| compound | space group | system | method | remark | result |
|---|---|---|---|---|---|
| wurtzite AlN | P63mc | vacancy of Al next to a vacancy of N, charge +3, spin 3/2, about Cs symmetry | HSE | a state with opposed spins is lower; the ground state is unsure | net spin magnetization summed over all Al sites 0.04 electrons; net spin magnetization summed over all N sites 2.96 electrons |
| corundum (Al₂O₃) | - | Cuᵢ, charge +2, spin 1/2, about Ci symmetry | HSE | - | net spin magnetization summed over all Al sites 0.00 electrons; net spin magnetization summed over all Cu sites 0.70 electrons; net spin magnetization summed over all O sites 0.30 electrons |